First-principles data

An In atom (bonded to 6 O; 2.74 Å from the defect) at interstitial H (charge +1; as a hydroxyl; nearest metals Zn at 2.4 Å, Zn at 2.5 Å, In at 2.5 Å, Ga at 2.7 Å and In at 2.7 Å) in amorphous oxide with a metal composition of In:Ga:Zn = 2:1:3 was studied in r2SCAN (remark: such values missed their lab check, which had only other elements; a learned potential made the glass; includes a lasting rearrangement of the glass), where its ¹¹⁵In NMR quadrupolar coupling parameter C_Q equals 214 MHz and its ηQ equals 0.37. Within r2SCAN, an In atom (bonded to 5 O; to 4 O without the defect; 3.77 Å from the defect) at an O vacancy holding one H (charge -1; as H on metal; the missing O was bonded to 3 In and 1 Zn; nearest metals In at 1.8 Å, In at 2.3 Å, Zn at 2.7 Å, In at 3.7 Å and In at 3.8 Å) in amorphous InZnO_x (In/Zn = 2/1) (remark: such values missed their lab check, which had only other elements; a learned potential made the glass; it may ionize in a larger cell; metals trap two of the electrons, and in HSE06 such forms are almost never as stable as charge +1) is found to have a ¹¹⁵In NMR quadrupolar coupling parameter C_Q of -301 MHz and a ηQ of 0.64. An In atom (bonded to 5 O at 2.07 to 2.23 Å) in amorphous InZnO_x (In/Zn = 5/1) (pristine structure from quench run 4) was studied in r2SCAN (remark: such values missed their lab check, which had only other elements; a learned potential made the glass), where its ¹¹⁵In NMR quadrupolar coupling parameter C_Q equals -141 MHz and its ηQ equals 0.31. An In atom (with a share of the trapped electrons; neighbours O at 2.08, 2.13 and 2.18 Å; nearest metal In at 2.95 Å; 4.0 Å from the defect) at an O vacancy holding one H (charge -1; as H on metal; the missing O was bonded to 2 In, 1 Ga and 1 Zn; nearest metals Ga at 1.9 Å, Zn at 2.1 Å, In at 2.2 Å, In at 2.4 Å and In at 3.6 Å) in amorphous oxide with a metal composition of In:Ga:Zn = 3:2:1 was studied in LAK on r2SCAN geometries (remark: such values missed their lab check, which had only other elements; a learned potential made the glass; it may ionize in a larger cell; metals trap two of the electrons, and in HSE06 such forms are almost never as stable as charge +1), where its ¹¹⁵In NMR quadrupolar coupling parameter C_Q equals -188 MHz and its ηQ equals 0.85.